Computed values

When the reaction Al(CH3CH(CH2)CH3)2* + ZrCp2Cl2* → Al(CH3CH(CH2)CH3)2Cl* + ZrCp2Cl* on Al-terminated D023-ZrAl3(110) is calculated with rev-vdW-DF2, the Zr-Cl bond length in the transition state (breaking bond) is 3.12 Å, the d(Al–Cl) at the transition state for the incipient bond is 2.59 Å, the TS imaginary mode frequency with a frozen slab (absolute value) is 85 1/cm, the net charge on the adsorbate at the saddle point (Bader partitioning) is -1.02 e and the ΔE_ZPE‡ for the forward reaction is 0.02 eV.